ZrAuAl [No. 186], on the lattice of ZrAuGa by r2SCAN → average nearest-neighbour interatomic distance 2.669 Å, average Al-site bond length (10 nearest neighbors) 2.879 Å
2H-MoTe2 [P63/mmc], -3% biaxial strain in the (0001) plane, other dimensions held by r²SCAN+rVV10 → average nearest-neighbour interatomic distance 2.703 Å, minimum first-shell coordination distance d_min of Te 2.703 Å, distance from Te to its farthest first-shell neighbor 2.703 Å
Cd₂GeSe₄ [No. 121], +2.4% biaxial strain in the (001) plane, other dimensions held by r2SCAN → average nearest-neighbour interatomic distance 2.464 Å, minimum first-shell coordination distance d_min of Se 2.375 Å, distance from Se to its farthest first-shell neighbor 2.687 Å
Fr₂NaGaCl₅F [No. 107], +1.8% shear strain between [110] and [001] by r2SCAN → average nearest-neighbour interatomic distance 2.520 Å, minimum first-shell coordination distance d_min of Na 2.368 Å, distance from Na to its farthest first-shell neighbor 2.368 Å